Crystal	Space group	Case	Functional	Remark	Result
rupture of the Si–N linkage of the SiF2-NH moiety in a ring-shaped silicon nitride model cluster, SiF2NH(SiH2NH), by HF in water	-	associative pathway, 3 additional explicit waters, etchant concentration 1 mol/L	LC-ωPBE-D3(BJ)/SMD//B3LYP-D4	this method missed its lab check; in ωB97M-V/SMD it lies below a neighboring minimum, so is no barrier from that side	Gibbs energy of the second transition state relative to the separated reactants (2 H transfers, 25 °C) 14.4 kJ/mol; Gibbs energy of the third transition state relative to the separated reactants (Si-N breaks, 25 °C) -68.9 kJ/mol
free-standing (001) slab of polar orthorhombic (Pca21) Hf0.5Zr0.5O2 with 6 cation layers	-	polar axis ∥ c, Hf–Zr alternating planes, 1×2 cell, 2(OH⁻ on +P face + H⁺ on −P face), 1 Ba on Hf and 1 V_O per 53 Å² cell, dopants at the −P surface, in its outermost cation layer	LDA on r2SCAN+rVV10 geometries	not checked against measurements	solution energy (taking up rock-salt BaO and giving off monoclinic HfO2) -2.217 eV per Ba
beta-Ga2O3	C2/m	F on O's site next to Sn on Ga's site, charge 0, on the O site with 3 Ga at 1.84 to 1.94 Å and the Ga site with 6 O at 1.94 to 2.07 Å	r2SCAN	-	Bader charge of Ga (one atom 2.2 Å from the defect's centre) 1.86 e; Bader charge of Ga (one atom 2.3 Å from the defect's centre) 2.00 e; Bader charge of O (one atom 2.4 Å from the defect's centre) -1.31 e; Bader charge of O (one atom 2.6 Å from the defect's centre) -1.31 e; Bader charge of O (mean over 2 atoms 2.9 Å from the defect's centre) -1.31 e; Bader charge of O (mean over 3 atoms 3.0 Å from the defect's centre) -1.30 e
6-layer stack of BN in Ab Bc Ca Ab Ca Bc stacking	-	stacking written from the bottom layer up, anion sites capitalized	rev-vdW-DF2	not checked against measurements	valence band maximum relative to the vacuum above -5.897 eV; conduction band minimum relative to the vacuum above -1.945 eV
Si4O5N2 on Si(001)	-	Si dangling bond (backed by three Si, a centre of the Pb family) with Sb in place of the Si near the interface, 0.9 Å into the Si from interface 1	r2SCAN	one site in one model; shallow levels aren't counted	stable charge across the gap of Si 0.00 e
surface reaction MoF6_ads → MoF5_ads + F_ads on Mo(321) with 10.8 × 10¹⁴ cm⁻² of preadsorbed NH	-	slab cell with a surface area of 1.11 nm²	harmonic transition-state theory on optB88-vdW//rev-vdW-DF2	the same calculation in rev-vdW-DF2 missed its lab check on clean surfaces' barriers; the layer rearranges into a higher form than its reference, and a lower one may exist; may be too fast, as any rise to the separated fragments isn't counted; further bonds break past the saddle	log10 of the forward rate constant in s⁻¹ (200 °C) -2.2; log10 of the forward rate constant in s⁻¹ (300 °C) 0.1; log10 of the forward rate constant in s⁻¹ (400 °C) 1.7; log10 of the reaction probability per collision from the gas (300 °C, if the layer doesn't block it) 0.0
a free-standing (101) film of 6 cation layers cut from tetragonal (P42/nmc) Hf0.5Zr0.5O2	-	indexed on a 3.6 × 3.6 × 5.2 Å cell, Hf and Zr in alternate planes, bare, doped with 1 Ta for Hf and 1 N for O per 45 Å² cell, dopants in the outermost cation layer	r2SCAN+rVV10	not checked against measurements; the doped film is only metastable	shortest distance from Ta to N 4.18 Å; mean change in the bond vectors far from the dopants 0.04 Å
SiHCl3* → SiHCl2* + Cl* step on Ni/Si-terminated NiSi(111) carrying 1.3 preadsorbed N,N'-diisopropylacetamidinate (iPr-amd) ligands per nm²	-	1.54 nm² cell, iPr-amd: N,N'-diisopropylacetamidinate	rev-vdW-DF2	not checked against measurements	reaction energy (each species adsorbed separately) -1.29 eV
Nb diffusion in bulk fcc Rh	-	-	PBEsol	the same calculation in r2SCAN missed its lab check	migration barrier of the pair of substitutional Nb and a vacancy on Rh sites 2.09 eV
the product complex of the gas-phase silylation Hf(N(CH3)2)3Cp + SiH4 → Hf(N(CH3)2)2(SiH3)Cp + HN(CH3)2	-	singlet	ωB97M-V//ωB97X-D3(BJ)	not checked against measurements	enthalpy at 298 K relative to the separated reactants 33.8 kJ/mol
hexagonal lanthanum(III) oxide	#164	vanadium replacing La, charge +2, atom: O with 1 V at 1.74 Å and 3 La at 2.48 Å, 1.7 Å from the defect	PBEsol ΔSCF on r2SCAN geometries	such values missed their lab check	core-level O 1s binding-energy shift (relative to the same site in the perfect crystal) 2.01 eV; core-level O 1s binding-energy shift (relative to the mean over O's sites in the perfect crystal) 2.14 eV
reaction Pt(Cp)* → Pt* + (Cp)* on Pt(111)	-	-	harmonic transition-state theory on rev-vdW-DF2	this method missed its lab check on barriers	log10 of the forward rate constant in s⁻¹ (200 °C) 6.5; log10 of the forward rate constant in s⁻¹ (300 °C) 7.3; log10 of the forward rate constant in s⁻¹ (400 °C) 7.8; log10 of the backward rate constant in s⁻¹ (300 °C, per site at unit coverages) 9.1